Calculated properties

Formula; Space group; System; Theory; Remark; Result
Ba2WO5; Pnma; +3% uniaxial strain along [001]; r2SCAN meta-GGA; without LO-TO splitting; highest zone-center phonon 841 cm⁻¹
Hf2SiO; P63/mmc; -; RPA@r2SCAN; -; formation energy -1.4 eV per atom